Calculated properties

r²SCAN predicts that tetragonal Ta₂Co₃IrGa₂ (P4̄m2) has a total magnetic moment per atom of 0.50 Bohr magnetons per atom.
r2SCAN+rVV10 predicts that the (0001) surface of hexagonal Zr₂N₂Te (P6₃/mmc) has a work function of 5.23 eV.
r²SCAN gives the (001) surface of Ti2TaRe2Au2 (I4/mmm) a ΔE_ads of undissociated H₂O at the r²SCAN level of -0.29 eV.
r²SCAN predicts that Ta3Ru4Cd2 (I4/mmm) (remark: the magnetic order is undecided) has a total magnetic moment per atom of 0.04 Bohr magnetons per atom.
r²SCAN gives tetragonal UZrC₂ (P4/mmm) a ρ_calc of 10.27 g/cm³, an energy of cohesion of 7.20 eV per atom and a DOS(E_F) of 0.581 per eV per atom.
r²SCAN predicts that the (1 0 1) surface of orthorhombic WMoPt₄ (Pmmm) has a work function of 5.32 eV.
r2SCAN+rVV10 predicts that orthorhombic barium metaborate (Aea2) has a bulk modulus B of 68 GPa. Measurements on BaB2O4 (β, R3) find a bulk modulus of 60.6 GPa.
r²SCAN gives triclinic AcBi₁₂Sc₁₁O₃₆ (P1) an enthalpy of formation of -2.53 eV per atom.